Simulation summary

[r²SCAN] Zn2AsSe in P-4m2: √⟨v_F²⟩ = 7.39 10⁵ m/s, ωp (E ∥ a) = 4.74 eV, plasma frequency for light polarized along b = 4.74 eV, c-axis plasma frequency = 1.60 eV
[r²SCAN] Al3Ga3Zn in R3: √⟨v_F²⟩ = 14.20 10⁵ m/s, ωp (E ∥ a) = 10.71 eV, plasma frequency for light polarized along b = 10.71 eV, c-axis plasma frequency = 10.50 eV
[r²SCAN] Pt2Si in I4/mmm: √⟨v_F²⟩ = 11.65 10⁵ m/s
[r²SCAN] 6R-CaGe2 in R-3m: √⟨v_F²⟩ = 3.99 10⁵ m/s, ωp (E ∥ a) = 1.53 eV, plasma frequency for light polarized along b = 1.53 eV, c-axis plasma frequency = 1.33 eV
[r²SCAN] TaSnS3 in Pnma: √⟨v_F²⟩ = 3.27 10⁵ m/s, ωp (E ∥ a) = 0.81 eV, plasma frequency for light polarized along b = 3.54 eV, c-axis plasma frequency = 1.11 eV
[r²SCAN] Ca2LiN8 in P4/mmm: √⟨v_F²⟩ = 3.78 10⁵ m/s
[r²SCAN] MgCu4Sn in F-43m: √⟨v_F²⟩ = 8.34 10⁵ m/s, ωp (E ∥ a) = 4.27 eV, plasma frequency for light polarized along b = 4.27 eV, c-axis plasma frequency = 4.27 eV
[r²SCAN] Pd2Zr in I4/mmm: √⟨v_F²⟩ = 4.75 10⁵ m/s, ωp (E ∥ a) = 4.81 eV, plasma frequency for light polarized along b = 4.81 eV, c-axis plasma frequency = 3.53 eV
[r²SCAN] In2Ti6N in I4/mmm: √⟨v_F²⟩ = 2.34 10⁵ m/s, ωp (E ∥ a) = 2.17 eV, plasma frequency for light polarized along b = 2.17 eV, c-axis plasma frequency = 2.13 eV
[r²SCAN] Ta2Ti2SrBa2NaO12 in P-4m2: √⟨v_F²⟩ = 3.95 10⁵ m/s, ωp (E ∥ a) = 2.54 eV, plasma frequency for light polarized along b = 2.54 eV, c-axis plasma frequency = 2.52 eV
[r²SCAN] BaAcH4 in P4/mmm: √⟨v_F²⟩ = 5.20 10⁵ m/s, ωp (E ∥ a) = 3.37 eV, plasma frequency for light polarized along b = 3.37 eV, c-axis plasma frequency = 3.31 eV
[r²SCAN] In2Ta2CS2 in R-3m: √⟨v_F²⟩ = 8.45 10⁵ m/s, ωp (E ∥ a) = 6.74 eV, plasma frequency for light polarized along b = 6.74 eV, c-axis plasma frequency = 2.89 eV